Sb2Se3 in Pnma, sheet, 1 layer by PBE+D3(BJ) → cleavage energy 0.55 J/m2